At the r2SCAN level, CrFeAg2F7 [Imma] shows a maximum spin magnetic moment on a single atom of 3.750 Bohr magnetons.